First-principles data

Crystal; Case; Functional; Ground-state Bader charge of P [e]; Change in P Bader charge relative to the perfect crystal [e]
InP; defect pair of beryllium incorporated on the indium sublattice and magnesium incorporated on the indium sublattice, charge 0, atom: P with 1 Be at 2.21 Å, 1 P at 2.26 Å and 2 In at 2.62 Å, 2.2 Å from the defect; DFT-r2SCAN; -0.80; 0.02